Calculated properties

Formula & System & Method & Remark & Result \\
\hline
alpha-cristobalite SiO2 (101) surface carrying 4.9 × 10¹⁴ single silanols/cm² & band of the O-H stretch of weakly hydrogen-bonded OH bonded to Si (the higher in wavenumber of 2 such; 2 modes per cell) at the reacting site before the step O-H* + Si(nPr)(OMe)3 → O-Si(OMe)3* + C3H8, supercell cross-section 1.6 nm² & GGA-PBEsol & not checked against measurements; rough, from few k-points & in-plane IR intensity per cell (x + y) 780 km/mol \\
bare monoclinic HfO2 (-111) slab & band of the antisymmetric Hf-O stretch of O bonded to four Hf (mixed with the antisymmetric Hf-O stretch of O bonded to three Hf; one mode per cell) at the reacting site after the step HfCl4 → HfCl3* + Cl*, supercell cross-section 1.3 nm² & r2SCAN+rVV10 & not checked against measurements; the product may have lower forms; less sure, as it couples to atoms that were held & IR intensity per cell with the field normal to the surface 0.8 km/mol \\
β-Si3N4(0001) covered with NH2 (6.0 nm⁻²) and NH (6.0 nm⁻²) & band of the scissor of NH2 bonded to Hf and Si (one mode per cell) at the reacting site after the step N-Hf(NH2)(NMe2)2* + NH3 → N-Hf(NH2)2(NMe2)* + HNMe2 (earlier: Hf(NMe2)4 binds at N-H and loses NMe2 as HNMe2, then NH3 replaces the grafted group's NMe2 with NH2, releasing HNMe2), supercell cross-section 1.5 nm² & r2SCAN+rVV10 & not checked against measurements; the product may have lower forms & IR intensity per cell with the field normal to the surface 3.3 km/mol \\
otherwise H-terminated Si(001)-2×1 & band of the antisymmetric deformation of CH3 bonded to Ge (2 modes per cell) at the reacting site after the step SiH3CH3(g) → SiH3* + CH3* (at neighbouring atoms of two dimers in one row (bare Ge and bare Ge)), supercell cross-section 2.4 nm² & GGA-PBEsol & not checked against measurements; the product may have lower forms & IR intensity per cell with the field normal to the surface 1.8 km/mol \\